{"compound": "Rh(111) surface step CH₃CH₂OH(a) → CH₃CH₂O(a) + H(a) (1.9 MeCp/nm² preadsorbed)", "system": "simulation cell of 1.57 nm² in the surface plane", "method": "r2SCAN+rVV10//rev-vdW-DF2", "remark": "the same calculation in rev-vdW-DF2 missed its lab check on clean surfaces' barriers; the slab's lower magnetic state isn't used; it binds differently on the clean surface; the clean surface's cell may differ in width", "energy of the transition state less that on the clean surface, both relative to the gas [eV]": -0.03}
{"compound": "a-In-Zn-O (cation ratio In:Zn = 2:1)", "system": "O atom (bonded to 3 In; 2.11 Å from the defect) at interstitial H (charge -1; as a hydroxyl; nearest metals Zn at 2.4 Å, Zn at 2.7 Å, Zn at 2.7 Å, In at 2.8 Å and In at 2.9 Å)", "method": "LAK on r2SCAN geometries", "remark": "such values missed their lab check; a learned potential made the glass; it may ionize in a larger cell; metals trap two of the electrons, and in HSE06 such forms are almost never as stable as charge +1; includes a lasting rearrangement of the glass", "quadrupole coupling C_Q of ¹⁷O [MHz]": 4.34}
{"compound": "fluorinated anatase TiO₂(101) with 5.2 terminal and 5.2 bridging F per nm²", "system": "etch step *TiF + HCl(g) → *TiF-Cl + H (on 1 O), where Cl is shared with Ti (HCl splitting its H-Cl bond), at a site with one Ti that starts bonded to O at 1.86, O at 1.93, O at 1.93, O at 1.96, O at 2.00 and F at 1.98 Å, 1.16 nm² cell", "method": "rev-vdW-DF2//r2SCAN+rVV10", "remark": "not checked against measurements; a lower path may exist", "activation barrier (from the adsorbed state) [eV]": 1.96, "transition-state energy (relative to the separated reactants) [eV]": 1.78, "reverse barrier [eV]": 0.62, "overall barrier (largest rise from any state to a later one) [eV]": 1.96}
{"compound": "ordered Sc₀.₁₂₅Al₀.₈₇₅N", "space_group": "Cm", "system": "point defect Ptᵢ, chemically ordered alloy", "method": "r²SCAN", "remark": "the spin is unsure; a lower state may be missing", "unpaired electrons (charge +4)": 0.0, "unpaired electrons (charge +2)": 0.0, "unpaired electrons (charge +1)": 1, "unpaired electrons (charge 0)": 0.0, "unpaired electrons (charge -2)": 0.0}
{"compound": "Os (osmium)", "space_group": "P6₃/mmc", "system": "point defect Cr_Os", "method": "PBEsol on r2SCAN geometries", "remark": "not checked against measurements", "solution energy (against bulk Cr) [eV]": -0.22}
{"compound": "SiC (silicon carbide)", "space_group": "P6₃mc", "system": "boron on the silicon sublattice at the Si core of a vacancy-type Frank partial, 4H, 1/4[0001] Burgers vector, ⟨11-20⟩ line, (0001) fault, lowest core configuration found, one defect per 12.3 Å of dislocation line", "method": "r²SCAN", "distance from B to its nearest atom (at the core, charge +1) [Å]": 1.59, "Löwdin charge of B (at the core, charge +1) [e]": 0.19, "distance of its best site from the core's centre (charge +1) [Å]": 4.1, "excess Voronoi volume of its best site in the clean core (charge +1) [%]": 13.7}
{"compound": "amorphous In-Ga-Zn-O (In:Ga:Zn = 5:1:6)", "system": "O atom (bonded to 1 In, 1 Ga and 1 Zn; 2.98 Å from the defect) at an O vacancy (charge +2; the missing O was bonded to 2 In and 2 Zn; nearest metals Zn at 2.2 Å, In at 2.2 Å, Zn at 2.6 Å, In at 2.6 Å and Ga at 3.3 Å)", "method": "HSE06 on r2SCAN geometries", "remark": "such values missed their lab check; a learned potential made the glass", "quadrupole coupling C_Q of ¹⁷O [MHz]": 5.06}
{"compound": "SiCl₃/Si-covered δ-Ni₂Si(100) (b < a < c, Ni-terminated, 13.4 Si/nm²)", "system": "simulation cell of 1.05 nm² in the surface plane", "method": "rev-vdW-DF2", "remark": "the surface itself rearranges", "net Bader charge on the adsorbate [e]": -0.28, "work function change on adsorption [eV]": 0.12, "highest harmonic wavenumber of the adsorbate [cm-1]": 541}
{"compound": "substrate-free (0001) slab of 6 cation planes cut from hexagonal La₂O₃ (space group P-3m1)", "system": "indexed on a 3.9 × 3.9 × 6.1 Å cell, 2×2 cell, bare, doped with 2 N for O and 1 O vacancy per 53 Å² cell, dopants in the middle layers", "method": "r2SCAN on r2SCAN+rVV10 geometries", "remark": "not checked against measurements", "solution energy (taking up NH3 and giving off H2O) [eV per N]": 3.889, "magnitude of the change on doping in the vacuum-level step [eV]": 0.45}
{"compound": "anatase TiO₂ supercell of 16 formula units with 1 Sc and 1 P substituting for Ti", "system": "most favorable arrangement found, no external stress", "method": "r2SCAN+rVV10", "remark": "this method missed its lab check; these methods wrongly put other TiO2 phases below rutile", "energy relative to the rutile phase [meV per formula unit]": -15.4}
{"compound": "O_i near the a-Al₂O₃/a-In₃GaZn₂O₈ interface", "system": "6.2 Å into the amorphous In3GaZn2O8 from interface 2, bonded to 1 In + 2 O at charge +2, bonded to 2 In + 1 Zn at charge -2, Fermi level at the VBM of amorphous In3GaZn2O8, against O2 molecules", "method": "r²SCAN", "remark": "one site in one model; the defect moves or rebonds away from this site; its depth differs with its charge; not checked against measurements", "formation energy (charge -1) [eV]": 1.25}
{"compound": "clean germanium (001) surface with a 2×1 reconstruction", "system": "reaction AlCl3(g) → AlCl2* + Cl* (dissociative adsorption; the two halves go to the two atoms of one dimer) at whichever two nearby dimer atoms give the lowest path (bare Ge and bare Ge), 2.56 nm² slab cell", "method": "RPBE//r2SCAN+rVV10", "remark": "not checked against measurements", "adsorption energy before reaction (negative if bound) [eV]": -0.88, "reaction energy (from the separated reactants to the product) [eV]": -0.32, "reaction energy (from the separated reactants to the product, at the best site found) [eV]": -0.46}
{"compound": "the reaction AlH* → Al* + H* on Ni(111)", "method": "optB88-vdW//rev-vdW-DF2", "remark": "this method puts whole depositions too far uphill", "reaction energy (each species adsorbed separately) [eV]": -0.07}
{"compound": "initially bare Mo(211), after adsorbing 2.1 S per nm²", "system": "reaction H2S(g) → S(surface) + H2(g), 0.97 nm² cell", "method": "r2SCAN+rVV10", "remark": "this method missed its lab check; r2SCAN+rVV10's magnetism here may be an artefact", "mean reaction energy (from zero up to this coverage) [eV]": -2.98}
{"compound": "AlN (aluminum nitride)", "system": "Mg_Al–Ge_Al, -1 charge state, S = 1/2, symmetry close to C1", "method": "HSE06", "remark": "this charge is never the stable one", "net spin on all the Al atoms [electrons]": 0.18, "net spin on all the Ge atoms [electrons]": 0.28, "net spin on all the Mg atoms [electrons]": 0.00, "net spin on all the N atoms [electrons]": 0.54}
{"compound": "HfC (hafnium carbide)", "space_group": "Fm-3m", "system": "point defect Zn_C", "method": "r²SCAN", "Bader charge of Zn [e]": -0.79, "magnetic moment of Zn [μB]": 0, "relaxation volume [Å³]": 11.1, "shortest Zn-Hf distance [Å]": 2.52, "shortest Zn-C distance [Å]": 3.28}
{"compound": "amorphous In-Ga-Zn oxide (In:Ga:Zn = 2:3:1)", "system": "metal with a share of the trapped electrons at interstitial H (charge -1; with two electrons trapped on metals)", "method": "HSE06 ΔSCF on r2SCAN geometries", "remark": "not checked against measurements; a learned potential made the glass; without the cell's charged background, about 0.2 eV higher per unit of positive charge; some sites may ionize in a larger cell; some sites aren't minima in HSE06; most sites include a lasting rearrangement of the glass; most sites are probably less stable than at charge +1", "core-level Ga 2p binding-energy shift (relative to its element's mean in the defect-free film, mean over 20 sites where that is Ga) [eV]": -0.57, "core-level Ga 2p binding-energy shift (relative to its element's mean in the defect-free film, lowest of 20 sites where that is Ga) [eV]": -1.00, "core-level Ga 2p binding-energy shift (relative to its element's mean in the defect-free film, highest of 20 sites where that is Ga) [eV]": 0.13}
{"compound": "α-cristobalite SiO₂(101) with a surface OCH₃ density of 4.9 nm⁻²", "system": "surface O atom (bonded to Si, and to Si of the adsorbate; 0.8 Å below the adsorbate-free surface's top heavy atom) beside reacted SiCl4 (split into Cl3Si (on O) and CH3Cl (with CH3 from the slab, with no bond to the surface)), θ = 0.61 nm⁻²", "method": "r2SCAN ΔSCF on r2SCAN+rVV10 geometries", "remark": "its lab check passed, but had no case like this; other products may be lower", "core-level O 1s binding energy (from the vacuum level of the adsorbate-free surface, calibrated to one measured line) [eV]": 537.43, "core-level O 1s binding-energy shift (relative to the substrate's own line) [eV]": 0.58, "initial-state part of the O 1s shift (relative to the substrate's own line) [eV]": 0.57, "final-state (screening) part of the O 1s shift (relative to the substrate's own line) [eV]": 0.01}
{"compound": "Zr₂Al₂O₇ in non-crystalline form", "system": "reaction Al-O + HCl → Al-Cl + H-O of one molecule with one Al-O bond, for cleavage of one typical 2.08 Å bond between the Al under attack (bound to 5 O) and the departing O (bound to 2 Al and 2 Zr, at 91°, 94° and 109° to that bond)", "method": "r2SCAN+rVV10", "remark": "this method missed its lab check on reaction energies; a learned potential made the glass; other bonds change too; the search is unsure in glasses with a metal; the molecule falls apart with no barrier", "reaction energy (from the free gas and the empty glass, negative if favourable) [eV]": 1.82}
{"compound": "w-Zn₀.₆₇Mg₀.₃₃O:Be with Be at 4.17% of cation sites", "system": "fully relaxed, single Zn₃₀Mg₁₆Be₂O₄₈ SQS, single domain", "method": "r2SCAN+rVV10", "remark": "this method missed its lab check", "piezoelectric constant d33 [pm/V]": 14.4, "piezoelectric constant d31 [pm/V]": -6.7, "piezoelectric constant d15 [pm/V]": -10.6, "piezoelectric constant d33,f of a clamped film (along c) [pm/V]": 7.14}
{"compound": "amorphous Ga-Zn oxide (Ga:Zn = 2:1)", "system": "Ga atom (bonded to 4 O; 3.41 Å from the defect) at interstitial H (charge -1; as H on metal; nearest metals Ga at 1.5 Å, Ga at 3.3 Å, Zn at 3.3 Å, Ga at 3.3 Å and Ga at 3.4 Å)", "method": "HSE06 on r2SCAN geometries", "remark": "such values missed their lab check; a learned potential made the glass; usually not the lowest form at this charge; includes a lasting rearrangement of the glass; the sign means little, as η is near 1", "quadrupole coupling C_Q of ⁷¹Ga [MHz]": -22.1}
{"compound": "hydroxylated monoclinic HfO2(-111), with 2.3 terminal OH, 2.3 bridging OH and 2.3 H2O per nm²", "system": "F atom (bonded to Hf of the surface; accepting 2 H bonds from O) of reacted HF (split into F (on Hf) and H (on O)), coverage 0.76 per nm²", "method": "r2SCAN+rVV10", "remark": "other products may be lower", "bond length F-Hf (to the surface) [Å]": 2.09, "shortest hydrogen-bond length from H to its acceptor (accepted from O) [Å]": 1.68, "height above the adsorbate-free surface's top heavy atom [Å]": -0.3}
{"compound": "adlayer of dmap on Al/Cu-terminated θ-CuAl2(101)", "system": "1.41 nm² cell, dmap: 1-dimethylamino-2-propoxide", "method": "rev-vdW-DF2", "work function (4.3 per nm²) [eV]": 3.10, "mean Bader charge per adsorbate (4.3 per nm²) [e]": -0.87}
{"compound": "LiTaO₃ (lithium tantalate)", "space_group": "R3c", "system": "cleavage along a (01-12) plane decorated with H interstitials, LiNbO₃-type structure, 7.12 H per nm² or 2 per primitive surface cell, charge-neutral cell, cleaved between atomic planes 1.03 Å apart, Li-terminated on one side and O-terminated on the other", "method": "r²SCAN", "remark": "not checked against measurements; may depend on the slab's thickness", "change in the rigid work of separation per H atom (from the pure crystal's) [eV]": -0.91}